Task: estimate the r2SCAN on HSE06 geometries result for a gallium–vacancy defect pair ($\mathrm{Ga_{Al}}$–$\mathrm{V_{Al}}$) in aluminum nitride (AlN) (charge -1, spin 1, about C1 symmetry, nucleus: Al with 4 N at 1.86 to 1.89 Å, 1.89 Å from the atom with the most spin) (remark: the isotropic part lacks core polarization).
Answer: ²⁷Al isotropic hyperfine coupling constant -12.8 MHz and ²⁷Al anisotropic hyperfine constant b (A∥ = a + 2b) 0.55 MHz

Task: estimate the DD-PBE0 on HSE06 geometries result for F on O's site next to N on O's site in theta-Al2O3 in C2/m (charge -1, spin 1/2, on the O site with 3 Al at a mean 1.83 Å and the O site with 4 Al at a mean 1.93 Å, about C1 symmetry, nucleus: Al with 6 O at 1.78 to 2.04 Å, 3.23 Å from the atom with the most spin) (remark: this charge is never the stable one; the isotropic part lacks core polarization).
Answer: ²⁷Al isotropic hyperfine coupling constant 76.0 MHz and ²⁷Al anisotropic hyperfine constant b (A∥ = a + 2b) 2.89 MHz